Computed values

Compound	Symmetry	Case	Method	Remark	Defect formation energy [eV]
VNi2Si3	R3m, No. 160	neutral Ni-site vacancy (next to 5 Si and 3 V), 24-atom cell, from the pure elements	r2SCAN+rVV10	-	1.64
Ca2Pt3ZnSi4	P-4m2, No. 115	neutral Si self-interstitial, 40-atom cell, from the pure elements	PBEsol	-	2.39
VNCl4	P-1, No. 2	neutral N self-interstitial, 36-atom cell, from the pure elements	r2SCAN+rVV10	-	0.25
HfSnGe2O8	C2/m	neutral O vacancy (next to 2 Ge and 1 Sn), 36-atom cell, from the pure elements	r2SCAN+rVV10	doubtful: it includes the strain energy of another functional's geometry	4.52
Sn7Ge9	P1	neutral Sn vacancy (site 6 of 7), 32-atom cell, Sn-rich	optB86b-vdW	doubtful: it includes the strain energy of another functional's geometry	0.93
BiInSb6Te12	P1	neutral Te vacancy (site 1 of 12), 40-atom cell, from the pure elements	r2SCAN+D3(BJ)	-	1.70
In6NPAs4	Pm, No. 6	neutral In-site vacancy (site 1 of 6), 24-atom cell, from the pure elements	LDA	doubtful: it includes the strain energy of another functional's geometry	3.59
Ca6Pd2Ge	P31m, No. 157	neutral interstitial C atom, 27-atom cell, from the pure elements	PBEsol	-	0.90